Calculated properties

rhombohedral ordered Sr2PCl0.5I0.5 (No. 166) by r²SCAN => volume 32.4 Å³/atom
rhombohedral CaCdPH (No. 166) by r²SCAN => volume 18.9 Å³/atom